[B2GP-PLYP-D3(BJ)//ωB97X-D3(BJ)] the gas-phase dissociative electron attachment e⁻ + TeF4 → TeF3⁻ + F (remark: not checked against measurements): thermochemical threshold energy at 0 K = 1.32 eV
[PBE0-D3(BJ)//ωB97X-D3(BJ)] gas-phase dissociative ionization e⁻ + ScCl2(OiPr) → ScCl(OiPr)⁺ + Cl + 2 e⁻ (remark: not checked against measurements): thermochemical threshold energy at 0 K = 11.40 eV